First-principles data

cubic perovskite ScLaO<sub>3</sub> (Pm-3m, no. 221)
functional: DFT (PBEsol)
density: 5.888 g cm⁻³
average nearest-neighbor distance ⟨d<sub>NN</sub>⟩: 2.181 Å
lattice constant a: 4.029 Å
mean bond length between the La site and its 12 nearest neighbours: 2.849 Å
measured: ScLaO3 (perovskite, Pnma): density 5.786 g/cm³ (from unit-cell volume)

TaNbCo<sub>3</sub>Ga (P-6m2, no. 187), [0001] axis strained uniaxially by -2.4%
functional: PET-OMat-S (machine-learned potential)
atomic volume: 13 Å3/atom

ordered In<sub>0.75</sub>Ga<sub>0.25</sub>Te<sub>0.25</sub>Se<sub>0.75</sub> (P3m1, no. 156), [11-20] axis strained uniaxially by +2%
functional: DFT (PBEsol)
remark: doubtful: the gap is so narrow that the bands may be crossed or inverted
theoretical energy band gap: 0.1 eV

TaSi<sub>3</sub>Ge<sub>4</sub> (P-4m2, no. 115)
functional: DFT (PBEsol)
density: 5.166 g cm⁻³
average nearest-neighbor distance ⟨d<sub>NN</sub>⟩: 2.424 Å
lattice constant a: 3.914 Å
c-axis length: 11.66 Å
mean bond length between the Ta site and its 4 nearest neighbours: 2.542 Å

Ti<sub>6</sub>ZnSn (P-6m2, no. 187)
functional: DFT (PBE)
remark: without LO-TO splitting
ω<sub>max</sub>(Γ): 276 cm^-1

RuCo<sub>2</sub>Ni<sub>2</sub>Si<sub>10</sub> (R-3m, no. 166), +1% (0001) biaxial strain
functional: DFT (PBE)
atomic volume: 14 Å3/atom

LuN (Fm-3m), +1.6% biaxial strain in the (001) plane
functional: DFT (r2SCAN)
remark: doubtful: the gap is so narrow that the bands may be crossed or inverted
theoretical energy band gap: 0.1 eV
measured: unstrained LuN (rock-salt, Fm-3m): band gap 1.6 eV

YVB<sub>4</sub> (Pmmm, no. 47)
functional: DFT (PBEsol)
atomic volume: 10 Å3/atom

boron monoarsenide (BAs) (P6<sub>3</sub>/mmc, no. 194), +0.5% (0001) biaxial strain
functional: r²SCAN+rVV10
ΔE vs. the undeformed cell: 1.265 meV per atom
⟨σ<sub>∥</sub>⟩ (tension positive): 2.234 GPa

ordered YSc<sub>1.5</sub>Ga<sub>0.5</sub>N<sub>3</sub> (C2/m, no. 12)
functional: DFT (PBE)
mean bond length between the Ga site and its 6 nearest neighbours: 2.298 Å

Ni4AgCuSn2 (R-3m), +1.5% biaxial strain in the (10-10) plane, other dimensions held
functional: DFT (PBEsol)
near-Fermi-level density of states (DOS, window half-width ≈ 0.2 eV): 0.602 states/eV per atom

ordered Mg<sub>0.5</sub>Hg<sub>0.25</sub>Zn<sub>0.25</sub>O (P4/mmm, no. 123)
functional: MACE-MPA-0 (machine-learned potential)
remark: without LO-TO splitting
ω<sub>max</sub>(Γ): 524 cm^-1